DFT results

formula  symmetry  case  method  remark  result
CH₃CH(CH₃)CH(CH₃)CH₃* → CH₃CH(CH₃)C(CH₃)CH₃* + H* on the Al-terminated RuAl(100) surface  -  -  harmonic transition-state theory on rev-vdW-DF2  this method missed its lab check on barriers  log₁₀ of the forward rate constant kf (s⁻¹) at 200 °C -5.1; log₁₀ of the forward rate constant kf (s⁻¹) at 300 °C -2.2; log₁₀ of the forward rate constant kf (s⁻¹) at 400 °C -0.2; log10 of the reverse rate constant in s⁻¹ at 300 °C, per site at unit coverages 0.8; log10 of the fraction of gas-phase collisions with the surface that lead to reaction at 300 °C -13.8
4H-SiC  P63mc  K on C's site, on the 2b site with 4 Si neighbours at a mean 1.88 Å  r2SCAN with HSE06 band edges  a lower state may be missing; an unsure finite-size correction; the host's gap may be too narrow  charge-state transition level (5+/4+) referenced to the VBM 0.45 eV; charge-state transition level (5+/4+) under the CBM 2.69 eV
amorphous In-Ga-Zn-O (In:Ga:Zn = 1:4:1)  -  O atom (bonded to 1 In and 2 Ga; 2.75 Å from the defect) at an O vacancy (charge +2; the missing O was bonded to 1 In and 2 Ga; nearest metals Ga at 2.1 Å, Ga at 2.3 Å, Ga at 2.5 Å, In at 2.9 Å and Ga at 2.9 Å)  r2SCAN  not checked against measurements; a learned potential made the glass; without the cell's charged background, about 0.2 eV higher per unit of positive charge; with the core hole its sign may differ  ΔEB(O 1s, initial state) with respect to the pristine-film O average 0.35 eV; initial-state O 1s core-level shift (CLS) from the same atom's binding energy in the pristine structure 0.37 eV
the reaction Ti(N(CH3)2)(Cp)* → Ti(N(CH3)2)* + (Cp)* on Si-terminated TiSi(210) (axes b < c < a)  -  -  harmonic transition-state theory on r2SCAN+rVV10//rev-vdW-DF2  the same calculation in rev-vdW-DF2 missed its lab check on barriers  log₁₀ of the forward rate constant kf (s⁻¹) at 200 °C -10.2; log₁₀ of the forward rate constant kf (s⁻¹) at 300 °C -6.0; log₁₀ of the forward rate constant kf (s⁻¹) at 400 °C -3.1; log10 of the reverse rate constant in s⁻¹ at 300 °C, per site at unit coverages 6.1
OSG (SiCOH) with two methyl groups per three Si atoms (modeled as Si₂₇C₁₈O₄₅H₅₄)  -  reaction Si-O + HF → Si-F + H-O of one molecule with one Si-O bond, at one 1.64 Å bond selected for a low product energy, attacked Si coordinated by 3 O and 1 C, leaving O by 2 Si, Si–O–Si angle 134°  r2SCAN+rVV10  the glass is a bond-switching model  ZPE correction to the energy of the reactant complex (relative to the isolated molecule and pristine glass) 0.07 eV; ZPE correction to the TS energy (relative to the gas-phase molecule and the empty glass) 0.00 eV; ZPE correction to the reaction energy (from the gas-phase molecule and pristine glass) 0.10 eV
Mo((CH3)3CN)2(N(CH3)2)2 adsorbed on Si-terminated tetragonal MoSi2(112) precovered with 15.7 Si per nm²  -  1.65 nm² surface supercell  rev-vdW-DF2  this method missed its lab check on clean surfaces; the surface itself rearranges; the layer rearranges into a lower form than its reference; the search may have missed a lower arrangement of the layer; the layer is metastable  chemisorption or physisorption energy (negative if bound) -2.78 eV
gaseous IrI  -  name: iridium monoiodide  ωB97M-V//ωB97X-D3(BJ)  not checked against measurements  IP_vert 8.59 eV
pristine TiN (100) facet  -  O atom (in C2F3O2; bonded to C, and to Ti of the surface; one of 2 alike) of reacted CF3COOH (split into C2F3O2 (on Ti) and H (on N)), θ = 0.86 nm⁻²  PBEsol ΔSCF on r2SCAN+rVV10 geometries  not checked against measurements; other products may be lower  O 1s core-level shift (CLS) from O bound to C in gas-phase CF₃COOH after conversion to the vacuum scale by adding the adsorbate-free surface's work function -4.32 eV
tetragonal Zr₂Si  I4/mcm  r2SCAN-relaxed structure  PBEsol  -  areal ballistic conductance for transport normal to the (001) plane 0.538 ×10¹⁵ S/m²; areal ballistic conductance for transport normal to the (100) plane 0.312 ×10¹⁵ S/m²; areal ballistic conductance for transport normal to the (110) plane 0.307 ×10¹⁵ S/m²; areal ballistic conductance for transport normal to the (101) plane 0.477 ×10¹⁵ S/m²; areal ballistic conductance for transport normal to the (111) plane 0.440 ×10¹⁵ S/m²
θ-TaN(0001), with a full layer of NH in the places of the next N  -  surface Ta atom (bonded to 6 N; 4.1 Å below the surface's top heavy atom; one of 12 alike)  PBEsol ΔSCF on r2SCAN+rVV10 geometries  its lab check passed, but had no case like this; an idealized termination; the slab is probably too thin, so it may be 0.4 eV off; its calibration, in a metal, may not carry over  binding energy Eb of the tantalum 4f7/2 level with respect to the Fermi energy after calibration to one experimental line 22.86 eV
Ir(111) with a quarter monolayer of O adsorbed at fcc hollows in a (2×2) pattern  -  Cl atom (bonded to Cl, and to Ir of the surface) of intact adsorbed Cl2, θ = 0.98 nm⁻²  r2SCAN ΔSCF on r2SCAN+rVV10 geometries  not checked against measurements; at best metastable, as a reacted form is lower  Cl 2p3/2 XPS BE shift (ref. Cl bonded to Cl in Cl₂ gas, adsorbate-free surface WF added) -3.98 eV; Cl 2p3/2 BE shift due to initial-state effects (reference: Cl attached to one Cl in an isolated Cl₂ molecule, after addition of the work function of the surface without adsorbate) 0.64 eV; final-state part of ΔBE(Cl 2p3/2) vs. Cl bonded to Cl in Cl₂(g) (work function Φ of the adsorbate-free surface added) -4.62 eV
gaseous Mo(CO)(NH3)⁺  -  sextet, cation of: ammine(carbonyl)molybdenum  ωB97X-D3(BJ)  -  Mo partial atomic charge (Hirshfeld) 0.53 e; q_Hirshfeld(CO) 0.14 e; Hirshfeld partial charge of the ammonia ligand 0.33 e; Mo Hirshfeld spin population 4.62; sum of Hirshfeld spin populations on C and O of the carbonyl ligand 0.29; sum of Hirshfeld atomic spin populations over the NH3 ligand 0.09
gaseous Si2H5(NiPr2)  -  name: (diisopropylamino)disilane  ωB97M-V//ωB97X-D3(BJ)  not checked against measurements; the ion is at best metastable  vertical detachment energy (VDE) of the anion 0.40 eV
CH₃CH(CH₃)CH₃ on Al/Rh-terminated RhAl(110)  -  -  rev-vdW-DF2  -  intramolecular C–C bond length of the adsorbed species 1.52 Å; carbon–hydrogen bond length in the adsorbate 1.14 Å
CrCl₂ + O⁺ + 2e⁻ channel in the electron ionization of gas-phase CrOCl₂  -  -  CCSD(T)//ωB97X-D3(BJ)  not checked against measurements; a large triples correction  Eth (thermochemical, 0 K) 18.51 eV
α-cristobalite SiO₂(101) with 4.9 ≡Si-OH per nm² (one OH per surface Si bearing it)  -  etch step (*NH)3SiF + HF(g) → (*NH)2SiF2 + *NH2 (HF breaking the Si-N back bond; NH in place of three of the site's O neighbours), surface unit cell of 1.63 nm²  transition-state theory on rev-vdW-DF2//r2SCAN+rVV10  r2SCAN+rVV10 missed its lab check on barriers  log10 of the rate of passing over the activation barrier in s⁻¹ per available site, gas reactant at 1 Torr, 25 °C -4.8; log10 of the rate of passing over the activation barrier in s⁻¹ per available site, gas reactant at 1 Torr, 250 °C -1.8; log10 of the rate of passing over the activation barrier in s⁻¹ per available site, gas reactant at 1 Torr, 600 °C -0.2; log10(k/s⁻¹) from the adsorbed state at 25 °C -4.7; log10(k/s⁻¹) from the adsorbed state at 250 °C 2.4; log10(k/s⁻¹) from the adsorbed state at 600 °C 6.1